With PET-OMAD-S (machine-learned potential), we obtain for Ti₂VPtN in #123 (-0.5% (110) biaxial strain) an energy relative to the unstrained cell of 0.787 meV/atom and a mean in-plane stress, positive in tension of -2.000 GPa. Calculations on spinel Ni₂GeO₄ (+3% [110] uniaxial strain, lateral dimensions fixed) with rigid-ion Morse (force field) yield an energy relative to the unstrained cell of 8.581 meV/atom and a uniaxial stress, positive in tension of 8.730 GPa. Calculations on IrSn₂ in #225 (+0.75% (110) biaxial strain) with PET-MAD-S 1.6 (machine-learned potential) yield an energy relative to the unstrained cell of 1.070 meV/atom and a mean in-plane stress, positive in tension of 1.041 GPa. Calculations on NbW₂Ge₂Si₄ in #42 (-2.25% [010] uniaxial strain) with PET-OMat-S (machine-learned potential) yield an energy relative to the unstrained cell of 8.954 meV/atom and a uniaxial stress, positive in tension of -8.927 GPa. With rMS-RPBEl, we obtain for rock-salt SnSe (+1.5% (111) biaxial strain) an energy relative to the unstrained cell of 2.847 meV/atom and a mean in-plane stress, positive in tension of 1.149 GPa. Calculations on InAl₃BAs₅ in #160 (+1.5% shear, axes [112̄0] and [11̄00]) with DFT-r2SCAN (remark: doubtful: the k-mesh, or the interpolation on it, may be too coarse) yield an energy relative to the unstrained cell of 0.508 meV/atom and a shear stress of 0.532 GPa. With PET-OMAD-S (machine-learned potential), we obtain for HfTiGe in #129 (+3% (110) biaxial strain) an energy relative to the unstrained cell of 26.05 meV/atom and a mean in-plane stress, positive in tension of 7.680 GPa. Calculations on NbWMn₄ in #164 (+3% biaxial strain in (0001), no Poisson relaxation) with r²SCAN+SOC yield an energy relative to the unstrained cell of 42.93 meV/atom and a mean in-plane stress, positive in tension of 17.16 GPa. With MACE-MPA-0 (machine-learned potential), we obtain for Sc2Se3 in Fddd (+3% uniaxial strain along [001]) an energy relative to the unstrained cell of 5.535 meV/atom and a uniaxial stress, positive in tension of 2.354 GPa. Calculations on W₃VMn₈ in #156 (+2.4% biaxial strain in (0001), no Poisson relaxation) with DFT-r2SCAN (remark: doubtful) yield an energy relative to the unstrained cell of 28.16 meV/atom. Calculations on In₅GaAs₂Sb₄ in #8 (+1% (010) biaxial strain) with DFT-PBEsol yield an energy relative to the unstrained cell of 1.753 meV/atom and a mean in-plane stress, positive in tension of 0.914 GPa. With EAM (force field), we obtain for B11 TiAg in P4/nmm (-0.8% uniaxial strain along [110]) an energy relative to the unstrained cell of 0.165 meV/atom and a uniaxial stress, positive in tension of -0.302 GPa. Calculations on scheelite-type LuVO₄ (-0.8% (001) biaxial strain) with PET-OMAD-S+D3(BJ) (machine-learned potential) yield an energy relative to the unstrained cell of 1.351 meV/atom and a mean in-plane stress, positive in tension of -2.597 GPa. With SevenNet-l3i5 (machine-learned potential), we obtain for Cd2AuZn3 in R-3m (+1% biaxial strain in the (0001) plane) an energy relative to the unstrained cell of 0.502 meV/atom and a mean in-plane stress, positive in tension of 0.450 GPa. With DFT-r2SCAN, we obtain for Ge4Si7C in P3m1 (-1.5% biaxial strain in the (0001) plane) an energy relative to the unstrained cell of 6.041 meV/atom and a mean in-plane stress, positive in tension of -3.415 GPa. With LAK, we obtain for Sc3InN4 in Pm-3m (-1% biaxial strain in the (001) plane) an energy relative to the unstrained cell of 3.238 meV/atom and a mean in-plane stress, positive in tension of -4.309 GPa.